Computed values

crystal & space group & theory & energy of mixing from B2AsSb and B2PSb in the P-4m2 structure [meV/atom] \\
\hline
B4AsPSb2 & P-42m & MACE-MPA-0 (machine-learned potential) & -9.340 \\